At the HSE06 ΔSCF on r2SCAN geometries level, a defect pair of calcium on the hafnium site and nitrogen on the oxygen site in m-hafnium oxide (charge +3, on the O site with 3 Hf at 2.04 to 2.14 Å, atom: Ca with 6 O at 2.17 to 2.43 Å, part of the defect) (remark: such values missed their lab check, which had only other elements) shows a Ca 2p XPS chemical shift vs. Ca on the Hf site (q = -2) of 1.89 eV.